Simulation summary

| compound | symmetry | method | ρ [g/cc] | cohesion energy [eV per atom] | density of states at the Fermi level [per eV per atom] |
|---|---|---|---|---|---|
| InMo2O6 | C2/m | r²SCAN | 6.34 | 5.44 | 0.244 |
| tetragonal Ag<sub>7</sub>Sb | P4/mmm, #123 | r2SCAN+rVV10 | 10.15 | 3.09 | 0.279 |